Simulation summary

According to HISS, LaSc$_{2}$Ga$_{3}$ in P4/mmm, tetragonal has a density of states within about 0.2 eV of the Fermi energy of 0.357 states/eV per atom, an arithmetic mean of the Voigt and Reuss shear moduli of 44.95 GPa, a modulus of elasticity (Hill average) of 112.1 GPa, an elastic stiffness c11 of 102.0 GPa, an elastic stiffness c12 of 61.87 GPa and an elastic stiffness c13 of 55.07 GPa.
At the HSE06 hybrid DFT level, ordered TiGa$_{0.5}$Al$_{1.5}$ in Cmmm, orthorhombic shows a density of states within about 0.2 eV of the Fermi energy of 0.293 states/eV per atom.
At the r2SCAN meta-GGA level, CuAu$_{2}$ in C2/m, monoclinic (in the PdAu$_{2}$ lattice) shows a density of states within about 0.2 eV of the Fermi energy of 0.285 states/eV per atom.
At the WC level, Hf$_{4}$N in Cmmm, orthorhombic shows a density of states within about 0.2 eV of the Fermi energy of 0.497 states/eV per atom.
According to HSE06 hybrid DFT, VWC in P31m, trigonal (in the TiWC lattice) has a density of states within about 0.2 eV of the Fermi energy of 0.389 states/eV per atom.
At the r2SCAN meta-GGA level, In$_{2}$CoNiSb$_{2}$ in R3m, rhombohedral (+1% isotropic strain within the (10$\bar{1}$0) plane) shows a density of states within about 0.2 eV of the Fermi energy of 0.310 states/eV per atom, an E(ε) − E(0) of 1.909 meV per atom and a ⟨σ$_{∥}$⟩ (tension positive) of 1.544 GPa.
According to rVV10, TiSn2Se6 in C2/m has a density of states within about 0.2 eV of the Fermi energy of 0.356 states/eV per atom.
According to HSE06 hybrid DFT, BaLiIn$_{3}$ in I$\bar{4}$m2, tetragonal has a density of states within about 0.2 eV of the Fermi energy of 0.378 states/eV per atom.
At the HSE06 hybrid DFT level, HfZrCSi in Pmn2$_{1}$, orthorhombic shows a density of states within about 0.2 eV of the Fermi energy of 0.352 states/eV per atom.
According to HSE06+D3(BJ), WTi2S2Se4 in Cm has a density of states within about 0.2 eV of the Fermi energy of 0.172 states/eV per atom.
According to HSE12+SOC, 1T-platinum ditelluride has a density of states within about 0.2 eV of the Fermi energy of 0.292 states/eV per atom and a mean Fermi speed of 4.914 10⁵ m/s.
According to OFR2, Hf$_{2}$CrIn in P4/mmm, tetragonal (uniaxially strained by +2.4% along [100]) has a density of states within about 0.2 eV of the Fermi energy of 0.646 states/eV per atom, a mean Fermi speed of 3.243 10⁵ m/s, an E(ε) − E(0) of 4.038 meV per atom and a longitudinal stress in uniaxial tension (+) or compression (−) of 3.047 GPa.
At the HSE03+SOC level, TiTaCr$_{4}$ in F$\bar{4}$3m, cubic (-1% isotropic strain within the (110) plane) shows a density of states within about 0.2 eV of the Fermi energy of 0.443 states/eV per atom, an E(ε) − E(0) of 2.957 meV per atom and a ⟨σ$_{∥}$⟩ (tension positive) of -3.790 GPa.
At the r2SCAN meta-GGA level, Mg$_{3}$ZrRh$_{4}$ in R$\bar{3}$m, rhombohedral shows a density of states within about 0.2 eV of the Fermi energy of 0.393 states/eV per atom.
According to r2SCAN meta-GGA, MoPt2-type VPt$_{2}$ in Immm, orthorhombic (-2.25% isotropic strain within the (010) plane) has a density of states within about 0.2 eV of the Fermi energy of 0.614 states/eV per atom, a mean Fermi speed of 5.295 10⁵ m/s, an E(ε) − E(0) of 16.26 meV per atom and a ⟨σ$_{∥}$⟩ (tension positive) of -8.352 GPa.
At the r2SCAN-L level, HgPbSn$_{2}$Te$_{4}$ in P2/m, monoclinic (remark: doubtful) shows a density of states within about 0.2 eV of the Fermi energy of 0.314 states/eV per atom.
At the DFT-LDA level, ordered ScZn$_{0.75}$Mg$_{0.25}$ in R$\bar{3}$m, rhombohedral shows a density of states within about 0.2 eV of the Fermi energy of 1.024 states/eV per atom.
At the optB88-vdW level, ScRuGa in Cmcm, orthorhombic shows a density of states within about 0.2 eV of the Fermi energy of 0.365 states/eV per atom.
At the HSE06 hybrid DFT level, Ba$_{2}$Ga$_{3}$Sn in Pmm2, orthorhombic shows a density of states within about 0.2 eV of the Fermi energy of 0.359 states/eV per atom.
According to DFT (PBEsol), tungsten monocarbide in Fm$\bar{3}$m, cubic (in the TiC lattice) has a density of states within about 0.2 eV of the Fermi energy of 0.494 states/eV per atom.
According to r2SCAN+rVV10, CaPtCu$_{2}$ in R3m, rhombohedral (in the CaNiCu$_{2}$ lattice) has a density of states within about 0.2 eV of the Fermi energy of 0.373 states/eV per atom and a mean Fermi speed of 6.177 10⁵ m/s.
According to HSE06 hybrid DFT, HfPtNiAl in F$\bar{4}$3m, cubic has a density of states within about 0.2 eV of the Fermi energy of 0.459 states/eV per atom and a mean Fermi speed of 5.433 10⁵ m/s.
According to r2SCAN meta-GGA, Ta$_{4}$Nb$_{3}$W in P4/mmm, tetragonal has a density of states within about 0.2 eV of the Fermi energy of 1.226 states/eV per atom.
According to r2SCAN+SOC, W2GeC in P63/mmc has a density of states within about 0.2 eV of the Fermi energy of 0.458 states/eV per atom.